With PBEsol, we obtain for Mg at the (10-12)[1-210] symmetric tilt grain boundary in hcp Ru (one solute atom per 0.69 nm²) (remark: only its sign in r2SCAN was checked against measurements) a Rice-Wang embrittlement energy per solute atom, signed negative for embrittlers and positive for cohesion enhancers, solute at its lowest-energy site on either fracture surface of -1.95 eV. Calculations on Au solute at the Σ5(310)[001] STGB in fcc Cu (0.81 nm² per solute atom) with PBEsol (remark: only its sign in r2SCAN was checked against measurements) yield a Rice-Wang embrittlement energy per solute atom, signed negative for embrittlers and positive for cohesion enhancers, solute at its lowest-energy site on either fracture surface of 0.13 eV. With r2SCAN, we obtain for Si at the Σ3 symmetric tilt boundary with (112) boundary plane and [1$\bar{1}$0] tilt axis in fcc Ir (0.72 nm² per solute atom) (remark: only its sign was checked against measurements) a Rice-Wang ΔW$_{sep}$ per solute, no solute migration to a better surface site after cleavage (< 0 embrittling) of -0.54 eV and a change in work of separation per unit area (solute left in its as-cleaved position) of -0.12 J/m². With RPBE, we obtain for Ni at the fcc Rh Σ9 (221)[1$\bar{1}$0] symmetric tilt GB (0.87 nm² per solute atom) (remark: only its sign in r2SCAN was checked against measurements) a Rice-Wang embrittlement energy per solute atom, signed negative for embrittlers and positive for cohesion enhancers, solute at its lowest-energy site on either fracture surface of -0.14 eV. Calculations on S substituting for Al at the coincidence interface of Al-terminated θ-CuAl2(001) with O-terminated α-quartz SiO2(0001) (one solute atom per 1.08 nm², matched at 3:5 surface cells, rotated by 15°, SiO2 strained by 3.5% and -0.4%) with PBEsol (remark: the same calculation in r2SCAN missed its lab check; an idealized interface, with no sites tried inside the SiO2; the partner has distorted; the fracture surfaces are metastable; the conductor would break within itself first; the bare oxygen-rich face may have a lower form) yield a Rice-Wang change in work of separation per solute atom, solute on the CuAl$_2$ fracture surface (negative if embrittling) of -0.15 eV. With PBEsol, we obtain for Mn at the coincidence interface of Rh(111) with O-terminated α-quartz SiO2(0001) (one solute atom per 0.81 nm², matched at 13:4 surface cells, rotated by 13.9°, SiO2 strained by -1.5% and -1.5%) (remark: the same calculation in r2SCAN missed its lab check; an idealized interface, with no sites tried inside the SiO2; the fracture surfaces are metastable; the bare oxygen-rich face may have a lower form) a Rice-Wang change in work of separation per solute atom, solute on the Rh fracture surface (negative if embrittling) of 0.12 eV. Calculations on Cu substituting for Ni at the Σ11 (113)[1-10] symmetric tilt grain boundary in fluorite NiSi2 (one solute atom per 0.72 nm²) with r2SCAN (remark: not checked against measurements) yield a Rice-Wang embrittlement energy per solute atom, signed negative for embrittlers and positive for cohesion enhancers, solute at its lowest-energy site on either fracture surface of -0.72 eV, a work of separation with solute minus that without, per area (solute at the most stable site of either fracture surface) of -0.16 J/m² and a ΔE$_{seg}$,surf vs substitutional site in bulk NiSi$_2$, most stable site on either fracture surface, negative if bound of -1.26 eV. Calculations on Cl substituting for Si at the (211) twin boundary in C11b WSi$_2$ (0.85 nm² per solute atom) with r2SCAN (remark: not checked against measurements) yield a Rice-Wang embrittlement energy per solute atom, signed negative for embrittlers and positive for cohesion enhancers, solute at its lowest-energy site on either fracture surface of -3.64 eV, a work of separation with solute minus that without, per area (solute at the most stable site of either fracture surface) of -0.68 J/m² and a ΔE$_{seg}$,surf vs substitutional site in bulk WSi$_2$, most stable site on either fracture surface, negative if bound of -5.58 eV. With r2SCAN, we obtain for P substituting for Co at the coincidence interface of Si-terminated CoSi2(111) with Ta-terminated WC-type TaN(0001) (one solute atom per 0.86 nm², with TaN strained -2.2% and -2.2% to fit a 7:12 surface-cell match at 10.9° rotation) (remark: this method missed its lab check; an idealized interface, with no sites tried inside the TaN; the conductor would break within itself first) a Rice-Wang change in work of separation per solute atom, solute on the CoSi$_2$ fracture surface (negative if embrittling) of -1.45 eV and a segregation-induced change in W$_{sep}$ per unit area (solute staying on the CoSi$_2$ fracture surface) of -0.27 J/m². Calculations on interstitial N at the Σ7 (321)[-111] symmetric tilt grain boundary in CsCl-type RuAl (1.00 nm² per solute atom) with PBEsol (remark: not checked against measurements) yield a Rice-Wang embrittlement energy per solute atom, signed negative for embrittlers and positive for cohesion enhancers, solute at its lowest-energy site on either fracture surface of -0.89 eV. With PBEsol, we obtain for interfacial B in the Rh(111)/Si$_3$N$_4$(0001) coincidence interface (beta polymorph of Si$_3$N$_4$) (one solute atom per 1.56 nm², with Si$_3$N$_4$ strained 2% and 2% to fit a 25:3 surface-cell match at 30° rotation) (remark: the same calculation in r2SCAN missed its lab check; an idealized interface, with no sites tried inside the Si3N4) a Rice-Wang change in work of separation per solute atom, solute on the Rh fracture surface (negative if embrittling) of 0.54 eV. Calculations on interfacial Si in the Ir(111)/Si$_3$N$_4$(0001) coincidence interface (beta polymorph of Si$_3$N$_4$) (one solute atom per 1.60 nm², with Si$_3$N$_4$ strained 3.2% and 3.2% to fit a 25:3 surface-cell match at 30° rotation) with RPBE (remark: the same calculation in r2SCAN missed its lab check; an idealized interface, with no sites tried inside the Si3N4; includes a transfer of charge that parted faces wouldn't have) yield a Rice-Wang change in work of separation per solute atom, solute on the Si$_3$N$_4$ fracture surface (negative if embrittling) of 1.54 eV. Calculations on C replacing Si at the (110) twin boundary in NiSi with the MnP structure (0.68 nm² per solute atom) with PBEsol (remark: not checked against measurements; the fracture surfaces are metastable) yield a Rice-Wang ΔW$_{sep}$ per solute, no solute migration to a better surface site after cleavage (< 0 embrittling) of -0.45 eV. Calculations on Co substituting for Al at the Σ3 (111)[1-10] symmetric tilt grain boundary in CsCl-type RhAl (one solute atom per 0.61 nm²) with PBEsol (remark: not checked against measurements; the fracture surfaces are metastable) yield a Rice-Wang ΔW$_{sep}$ per solute, no solute migration to a better surface site after cleavage (< 0 embrittling) of 0.62 eV. Calculations on Al solute at the Σ9(114)[1$\bar{1}$0] STGB in bcc Mo (0.84 nm² per solute atom) with RPBE (remark: only its sign in r2SCAN was checked against measurements) yield a Rice-Wang embrittlement energy per solute atom, signed negative for embrittlers and positive for cohesion enhancers, solute at its lowest-energy site on either fracture surface of -0.73 eV. Calculations on interstitial C at the coincidence interface of B20 CoSi(001) with N-terminated TiN(111) (one solute atom per 1.15 nm², with TiN strained 1.5% and -2.4% to fit a 6:15 surface-cell match at 0° rotation) with PBEsol (remark: the same calculation in r2SCAN missed its lab check; an idealized interface, with no sites tried inside the TiN; the interface was relaxed in a higher electronic state) yield a Rice-Wang change in work of separation per solute atom, solute on the CoSi fracture surface (negative if embrittling) of 1.13 eV. With RPBE, we obtain for C11b MoSi$_2$ with S substituted on Mo sites at the (114)[1$\bar{1}$0] symmetric tilt grain boundary (0.81 nm² per solute atom) (remark: not checked against measurements; the fracture surfaces are metastable) a Rice-Wang embrittlement energy per solute atom, signed negative for embrittlers and positive for cohesion enhancers, solute at its lowest-energy site on either fracture surface of -4.18 eV. Calculations on Cl substituting for Ru at the coincidence interface of RuAl(110) with N-terminated TiN(111) (one solute atom per 1.64 nm², matched at 13:21 surface cells, rotated by 11.3°, TiN strained by 1.7% and -1.2%) with RPBE (remark: the same calculation in r2SCAN missed its lab check; an idealized interface, with no sites tried inside the TiN) yield a Rice-Wang change in work of separation per solute atom, solute on the RuAl fracture surface (negative if embrittling) of -2.72 eV. With RPBE, we obtain for interstitial F at the coincidence interface of Si-terminated CoSi2(111) with Si-terminated 3C-SiC(111) (one solute atom per 1.10 nm², matched at 9:13 surface cells, rotated by 13.9°, SiC strained by 1.5% and 1.5%) (remark: the same calculation in r2SCAN missed its lab check; an idealized interface, with no sites tried inside the SiC; includes a transfer of charge that parted faces wouldn't have) a Rice-Wang change in work of separation per solute atom, solute on the SiC fracture surface (negative if embrittling) of -3.20 eV. Calculations on O_i at the Al$_3$Sc(111)/TiN(111) CSL interface (Ti-terminated TiN) (one solute atom per 0.87 nm², with TiN strained -3.4% and -3.4% to fit a 1:4 surface-cell match at 0° rotation) with PBEsol (remark: the same calculation in r2SCAN missed its lab check; an idealized interface, with no sites tried inside the TiN; the conductor would break within itself first) yield a Rice-Wang change in work of separation per solute atom, solute on the Al$_3$Sc fracture surface (negative if embrittling) of -1.15 eV. With RPBE, we obtain for Co at the Rh/TaN coincidence phase boundary, (111) plane of Rh against the Ta-terminated (0001) plane of WC-type TaN (one solute atom per 1.00 nm², with TaN strained 1.5% and 1.5% to fit a 16:13 surface-cell match at 13.9° rotation) (remark: the same calculation in r2SCAN missed its lab check; an idealized interface, with no sites tried inside the TaN; the conductor would break within itself first) a Rice-Wang change in work of separation per solute atom, solute on the Rh fracture surface (negative if embrittling) of -0.15 eV. Calculations on interstitial N at the Σ11 (113)[1-10] symmetric tilt grain boundary in L12 Al3Sc (1.11 nm² per solute atom) with RPBE (remark: not checked against measurements) yield a Rice-Wang ΔW$_{sep}$ per solute, no solute migration to a better surface site after cleavage (< 0 embrittling) of -0.10 eV. Calculations on an atom of carbon in place of silicon at the coincidence boundary between (0001)-oriented titanium and the Si-terminated (111) face of CoSi$_2$ (interfacial solute density of one atom per 0.86 nm², 7:12 surface cells in coincidence at 10.9°, titanium layer strained by -2.2% and -2.2%) with RPBE (remark: the same calculation in r2SCAN missed its lab check; an idealized interface, with no sites tried inside the Ti; the partner has distorted; the fracture surfaces are metastable; the interface was relaxed in a higher electronic state; a lower, rearranged form isn't counted; the conductor would break within itself first) yield a Rice-Wang change in work of separation per solute atom, solute on the Ti fracture surface (negative if embrittling) of -0.12 eV. Calculations on interstitial H at the coincidence interface of tetragonal MoSi2(110) with Ti(0001) (one solute atom per 0.71 nm², matched at 4:9 surface cells, rotated by 0.1°, Ti strained by 2.8% and 2.5%) with PBEsol (remark: the same calculation in r2SCAN missed its lab check; an idealized interface, with no sites tried inside the Ti; the conductor would break within itself first) yield a Rice-Wang change in work of separation per solute atom, solute on the Ti fracture surface (negative if embrittling) of -0.50 eV. Calculations on Ni segregant at the Ti-terminated Mo(110)/TiN(111) coincidence interface (one solute atom per 0.98 nm², with TiN strained 0.2% and -2.7% to fit a 14:13 surface-cell match at 0.8° rotation) with r2SCAN (remark: this method missed its lab check; an idealized interface, with no sites tried inside the TiN) yield a Rice-Wang change in work of separation per solute atom, solute on the Mo fracture surface (negative if embrittling) of -0.42 eV and a W$_{sep}$(segregated) − W$_{sep}$(clean), solute on the Mo free surface of -0.07 J/m². With RPBE, we obtain for Si-site B at the Σ11 symmetric tilt grain boundary with (113) boundary plane and [1$\bar{1}$0] tilt axis in fluorite CoSi$_2$ (0.94 nm² per solute atom) (remark: not checked against measurements; the fracture surfaces are metastable) a Rice-Wang ΔW$_{sep}$ per solute, no solute migration to a better surface site after cleavage (< 0 embrittling) of 0.61 eV. Calculations on the N atom at the Cu/Ta$_2$N coincidence interface with Cu(111) parallel to Ta-terminated trigonal Ta$_2$N(0001) (one solute atom per 0.72 nm², with Ta$_2$N strained -1.2% and -1.2% to fit a 13:9 surface-cell match at 13.9° rotation) with r2SCAN (remark: this method missed its lab check; an idealized interface, with no sites tried inside the Ta2N; the conductor would break within itself first) yield a Rice-Wang change in work of separation per solute atom, solute on the Cu fracture surface (negative if embrittling) of 1.95 eV and a W$_{sep}$(segregated) − W$_{sep}$(clean), solute on the Cu free surface of 0.43 J/m². With RPBE, we obtain for O in an interstitial site at the Al$_3$Sc(111)–Ti(0001) coincidence boundary (interfacial solute density of one atom per 0.87 nm², 1:4 surface cells in coincidence at 0°, titanium layer strained by -1.6% and -1.6%) (remark: the same calculation in r2SCAN missed its lab check; an idealized interface, with no sites tried inside the Ti; the conductor would break within itself first) a Rice-Wang change in work of separation per solute atom, solute on the Al$_3$Sc fracture surface (negative if embrittling) of -0.17 eV. With RPBE, we obtain for Ti-segregated Ru(0001)/TiN(001) coincidence interface (one solute atom per 1.01 nm², with TiN strained 3.1% and -0.2% to fit a 16:11 surface-cell match at 4.3° rotation) (remark: the same calculation in r2SCAN missed its lab check; an idealized interface, with no sites tried inside the TiN) a Rice-Wang change in work of separation per solute atom, solute on the TiN fracture surface (negative if embrittling) of 3.56 eV. Calculations on S substituting for Al at the Σ5 (310)[001] symmetric tilt grain boundary in NiAl with the CsCl structure (0.78 nm² per solute atom) with r2SCAN (remark: not checked against measurements; a lower, rearranged form isn't counted; the host has moments that may be an artifact) yield a Rice-Wang embrittlement energy per solute atom, signed negative for embrittlers and positive for cohesion enhancers, solute at its lowest-energy site on either fracture surface of -1.58 eV, a work of separation with solute minus that without, per area (solute at the most stable site of either fracture surface) of -0.33 J/m² and a ΔE$_{seg}$,surf vs substitutional site in bulk NiAl, most stable site on either fracture surface, negative if bound of -3.25 eV. With PBEsol, we obtain for arsenic on Si sites in the tetragonal WSi$_2$(110) / N-terminated TiN(111) coincidence interface (one solute atom per 0.71 nm², with TiN strained 1.2% and 0.4% to fit a 4:9 surface-cell match at 0.2° rotation) (remark: the same calculation in r2SCAN missed its lab check; an idealized interface, with no sites tried inside the TiN) a Rice-Wang change in work of separation per solute atom, solute on the WSi$_2$ fracture surface (negative if embrittling) of -1.38 eV. With PBEsol, we obtain for interstitial H at the Si-terminated NiSi$_2$(111)/Ta-terminated WC-type TaN(0001) coincidence interface (one solute atom per 0.88 nm², with TaN strained -1% and -1% to fit a 7:12 surface-cell match at 10.9° rotation) (remark: the same calculation in r2SCAN missed its lab check; an idealized interface, with no sites tried inside the TaN; the conductor would break within itself first) a Rice-Wang change in work of separation per solute atom, solute on the TaN fracture surface (negative if embrittling) of -1.09 eV.